Calculated properties

According to r2SCAN+rVV10, TiTa7Al2C6 in P3m1, trigonal has a density of states within about 0.4 eV of the Fermi energy of 0.244 states/eV per atom.

According to DFT (PBE), Hf substituting for Y in YScCo4B4 in P4/mmm (1 in 4) has a density of states within about 0.4 eV of the Fermi energy of 0.469 states/eV per atom.

At the GFN1-xTB (tight binding) level, antimony at the selenium position (site 2 of 3) in TiSSe in P3m1, trigonal (8.33% Sb) (remark: doubtful: it relaxed to a cell whose proportions differ from the given one's by over 8%) shows a density of states within about 0.4 eV of the Fermi energy of 0.847 states/eV per atom.

According to DFT (PBE), a neutral Zr-on-Nb antisite in Zr2NbMoN4 in Pmm2 (32-atom cell) has a density of states within about 0.4 eV of the Fermi energy of 0.378 states/eV per atom.

According to DFT (PBE), Re substituting for Mo in Mo in Im-3m (12.5% Re) has a density of states within about 0.4 eV of the Fermi energy of 0.745 states/eV per atom.

According to DFT (PBEsol), Ru2PtAg in P3m1, trigonal has a density of states within about 0.4 eV of the Fermi energy of 0.686 states/eV per atom.

According to DFT (PBEsol), copper at the nickel position (next to 7 Fe and 5 Ni) in NiFe in Fmmm, orthorhombic (12.5% Cu) has a density of states within about 0.4 eV of the Fermi energy of 0.934 states/eV per atom, a DOS spin polarization near EF of -32.66 %, a cell spin magnetic moment of 24.24 μB and a maximum site-projected spin moment of 2.584 μB.

According to DFT (PBEsol), NiSi in Pmmn, orthorhombic has a density of states within about 0.4 eV of the Fermi energy of 0.285 states/eV per atom.

According to DFT (r2SCAN), a neutral Hf vacancy in TiP-type HfP in P63/mmc (32-atom cell) has a density of states within about 0.4 eV of the Fermi energy of 0.309 states/eV per atom.

At the SCAN level, manganese at the titanium position in C14 Laves phase TiFe2 in P63/mmc, hexagonal (25% Mn) (remark: doubtful) shows a density of states within about 0.4 eV of the Fermi energy of 0.566 states/eV per atom, a DOS spin polarization near EF of -11.13 %, a cell spin magnetic moment of 18.27 μB and a maximum site-projected spin moment of 3.617 μB.

According to DFT (LDA), Pt8GeSi3 in Pm, monoclinic has a density of states within about 0.4 eV of the Fermi energy of 0.158 states/eV per atom.

At the revTPSS level, TiCr2Mo3N6 in P-31m, trigonal shows a density of states within about 0.4 eV of the Fermi energy of 0.446 states/eV per atom, a DOS spin polarization near EF of 21.39 % and a maximum site-projected spin moment of 1.456 μB.

At the BLYP level, the α-Zr(11-20) surface (9.6 Å film) shows a density of states within about 0.4 eV of the Fermi energy of 1.494 states/eV per atom.

According to GFN1-xTB (tight binding), Si2CGe in Cm, monoclinic has a density of states within about 0.4 eV of the Fermi energy of 0.136 states/eV per atom.

At the GFN1-xTB (tight binding) level, SiGe2C in P-4m2 shows a density of states within about 0.4 eV of the Fermi energy of 0.125 states/eV per atom.

According to DFT (r2SCAN), manganese at the cobalt position in Fe3Co in P4/mmm, tetragonal (25% Mn) has a density of states within about 0.4 eV of the Fermi energy of 0.615 states/eV per atom, a DOS spin polarization near EF of -26.29 %, a cell spin magnetic moment of 39.09 μB and a maximum site-projected spin moment of 2.774 μB.

At the DFT (LDA) level, Nb2Cr2CN in P4mm, tetragonal shows a density of states within about 0.4 eV of the Fermi energy of 0.450 states/eV per atom.

According to PBE+D3(BJ), In2NAs in P3m1 has a density of states within about 0.4 eV of the Fermi energy of 0.185 states/eV per atom.

At the LDA (VWN) level, hexagonal CoNiP in P-62m, hexagonal (remark: doubtful) shows a density of states within about 0.4 eV of the Fermi energy of 0.585 states/eV per atom.

According to LAK, Au2PbP2 in Cmcm, orthorhombic has a density of states within about 0.4 eV of the Fermi energy of 0.296 states/eV per atom.

According to DFT (LDA), boron at the carbon position (next to 4 Si) in GeSi2C2Sn in P3m1, trigonal (1 in 8) has a density of states within about 0.4 eV of the Fermi energy of 0.076 states/eV per atom.

At the optB88-vdW level, B substituting for Si in SnSiGe2 in R3m (14.3% B) shows a density of states within about 0.4 eV of the Fermi energy of 0.126 states/eV per atom.

At the BLYP level, Ba2FeNbO6 in P4/mmm, tetragonal shows a density of states within about 0.4 eV of the Fermi energy of 0.217 states/eV per atom, a DOS spin polarization near EF of -38.61 % and a maximum site-projected spin moment of 3.216 μB.

According to DFT (PBE), Au2InGa2 in P63/mmc has a density of states within about 0.4 eV of the Fermi energy of 0.370 states/eV per atom.